{"compound": "RuFe2Pt", "space_group": "P4/mmm", "system": "-0.8% uniaxial strain along [110]", "method": "PBEsol", "length of lattice vector a [angstrom]": 3.804, "lattice parameter c [angstrom]": 3.509, "ρ_calc [g/cm^3]": 13.34, "⟨d_NN⟩ [angstrom]": 2.588, "shortest center-to-vertex distance in the Ru coordination polyhedron [angstrom]": 2.588, "largest Ru–ligand distance in the first coordination shell [angstrom]": 2.699}
{"compound": "Sr2MoVO6", "space_group": "Fmm2", "method": "PBE+U", "volume per atom [A^3/atom]": 13}
{"compound": "titanium orthosilicate", "space_group": "Cmmm", "method": "MACE-MPA-0+D3(BJ) (machine-learned potential)", "modulus of rigidity (Hill average) [GPa]": 158.1, "Young's modulus (Voigt–Reuss–Hill average) [GPa]": 395.0, "isotropic Poisson ratio (VRH)": 0.249, "longitudinal wave speed c_L in a polycrystal [km s⁻¹]": 10.54, "transverse wave speed c_T in a polycrystalline solid [km s⁻¹]": 6.094, "Debye characteristic temperature from elastic data [K]": 964.8}
{"compound": "MoSi2-type AlAu2", "system": "at a pressure of 8 GPa", "method": "PBEsol", "length of lattice vector a [angstrom]": 3.269, "lattice parameter c [angstrom]": 8.644, "ρ_calc [g/cm^3]": 15.13, "⟨d_NN⟩ [angstrom]": 2.680, "shortest center-to-vertex distance in the Al coordination polyhedron [angstrom]": 2.680, "largest Al–ligand distance in the first coordination shell [angstrom]": 3.269}